[r2SCAN+rVV10] tetragonal sodium tetrachlorozincate in I4̄2d: calculated smallest valence-to-conduction band separation at the same k-point = 5.17 eV